Simulation summary

Al3Cu2Rh (space group P-3m1, no. 164) by HSE06 => density of states within about 0.4 eV of the Fermi level 0.202 states/eV per atom
Sn3VS4Se4 (space group P2/m, no. 10) by r²SCAN+D3(BJ) => density of states within about 0.4 eV of the Fermi level 0.269 states/eV per atom, spin polarisation near the Fermi level 48.07 %, largest spin moment on one atom 1.263 μB
Al12RhRu (space group Amm2, no. 38), neutral Rh interstitial (Rh(i)), 28-atom cell by vdW-DF-C09 => density of states within about 0.4 eV of the Fermi level 0.334 states/eV per atom
SnZnCa (space group F-43m, no. 216) by vdW-DF2 => density of states within about 0.4 eV of the Fermi level 0.132 states/eV per atom
cubic strontium ferrate(IV), B substituting for O (BO), 1 in 24 by PBEsol => density of states within about 0.4 eV of the Fermi level 0.364 states/eV per atom, spin polarisation near the Fermi level -44.37 %, net spin moment of the cell 26.87 μB, largest spin moment on one atom 3.043 μB
Nb4Ta4AsP7 (space group Cm, no. 8), neutral Nb vacancy defect (VNb) (site 4 of 4), 32-atom cell by WC => density of states within about 0.4 eV of the Fermi level 0.392 states/eV per atom
1T-niobium diselenide, Ni substituting for Nb (NiNb), 1 in 9 by HSE06 => density of states within about 0.4 eV of the Fermi level 0.388 states/eV per atom
Pt7Cu (space group Fm-3m) by vdW-DF-cx => density of states within about 0.4 eV of the Fermi level 1.199 states/eV per atom
Mo3Ta3C4 (space group P4mm, no. 99), neutral Ta antisite on the Mo site (TaMo) (site 1 of 3), 40-atom cell by SOGGA => density of states within about 0.4 eV of the Fermi level 0.478 states/eV per atom
Bi3AsSe2 (space group C2/c, no. 15), neutral Se vacancy defect (VSe) (site 2 of 2), 36-atom cell by r²SCAN+SOC (remark: doubtful: the cells may differ in a second way, such as a distortion that only some of them made, so their differences needn't come from the stated change) => density of states within about 0.4 eV of the Fermi level 0.306 states/eV per atom
W4NbSi10 (space group I4/mmm, no. 139) by LAK => density of states within about 0.4 eV of the Fermi level 0.164 states/eV per atom
disilicon carbide (space group P2/m, no. 10) by M11-L => density of states within about 0.4 eV of the Fermi level 0.110 states/eV per atom
Y4Se3S (space group Pm-3m), neutral S-on-Se antisite, 32-atom cell by vdW-DF-cx => density of states within about 0.4 eV of the Fermi level 0.492 states/eV per atom
Al7AgPt5Ru2 (space group Cm, no. 8) by AM05 => density of states within about 0.4 eV of the Fermi level 0.530 states/eV per atom
SnPt3Sr2 (space group R-3m, no. 166), K substituting for Sr (KSr), 1 in 8 by r²SCAN => density of states within about 0.4 eV of the Fermi level 0.406 states/eV per atom
In13Bi3 (space group Amm2) by PBEsol => density of states within about 0.4 eV of the Fermi level 0.483 states/eV per atom
Sr2Au3Ga4Bi (space group C222), Cd substituting for Au (5-fold site), 1 in 9 by HSE06 => density of states within about 0.4 eV of the Fermi level 0.316 states/eV per atom
NiAs-type aluminium phosphide by r²SCAN => density of states within about 0.4 eV of the Fermi level 0.158 states/eV per atom
IrCs2ClBr5 (space group I4mm, no. 107), neutral Br vacancy defect (VBr) (site 1 of 2), 36-atom cell by r²SCAN => density of states within about 0.4 eV of the Fermi level 0.616 states/eV per atom, spin polarisation near the Fermi level -36.70 %, net spin moment of the cell 2.998 μB, largest spin moment on one atom 0.528 μB
AlYGe (space group I4/mmm, no. 139), neutral Y vacancy defect (VY), 30-atom cell by HSE06 => density of states within about 0.4 eV of the Fermi level 0.321 states/eV per atom
Co3Pt2Cu7 (space group P2/m) by PBEsol => density of states within about 0.4 eV of the Fermi level 0.782 states/eV per atom, spin polarisation near the Fermi level -52.95 %, largest spin moment on one atom 1.753 μB, energy of mixing from Co5Cu7 and Pt5Cu7 in the Cmmm structure -30.81 meV/atom
Sn2NbSe5S (space group Cm, no. 8) by HISS => density of states within about 0.4 eV of the Fermi level 0.142 states/eV per atom
ZrWN2 (space group P-6), Hf substituting for Zr (3-fold site), 11.1% Hf by r²SCAN => density of states within about 0.4 eV of the Fermi level 0.154 states/eV per atom
Bi3La8Te4Se (space group R-3m, no. 166), neutral Se antisite on the Te site (SeTe) (site 1 of 2), 32-atom cell by PBEsol => density of states within about 0.4 eV of the Fermi level 0.573 states/eV per atom
AuY4AsSe2 (space group P2/m, no. 10), neutral Au vacancy defect (VAu), 32-atom cell by HSE06 => density of states within about 0.4 eV of the Fermi level 0.428 states/eV per atom
Sn2AlNb5 (space group C2/c, no. 15) by PBEsol (remark: doubtful: the k-mesh, or the interpolation on it, may be too coarse) => density of states within about 0.4 eV of the Fermi level 0.626 states/eV per atom
VRuCoSi3 (space group R3m), neutral H interstitial, 24-atom cell by AM05 => density of states within about 0.4 eV of the Fermi level 0.542 states/eV per atom
AlCuNiPt (space group Pmmm, no. 47), neutral Cu vacancy defect (VCu), 32-atom cell by r²SCAN => density of states within about 0.4 eV of the Fermi level 0.359 states/eV per atom
GaTi2C MAX phase (space group P63/mmc, no. 194), F substituting for C (FC), 1 in 8 by LDA => density of states within about 0.4 eV of the Fermi level 0.431 states/eV per atom
V6IrGe (space group Pm-3), Al substituting for Ge, 1 in 4 by r²SCAN => density of states within about 0.4 eV of the Fermi level 0.929 states/eV per atom
CdI2-type zirconium ditelluride, Pb substituting for Zr (PbZr), 11.1% Pb by optB86b-vdW => density of states within about 0.4 eV of the Fermi level 0.384 states/eV per atom
Mo3Ti5N4 (space group Pmm2, no. 25), Nb substituting for Mo (NbMo) (site 1 of 3), 1 in 6 by PBEsol => density of states within about 0.4 eV of the Fermi level 0.675 states/eV per atom